Simulation summary

Q: What does MACE-MPA-0 (machine-learned potential) give for Hg5ZnSe2Te4 (P3m1)?
A: The V/N is 33.8 Å^3/atom.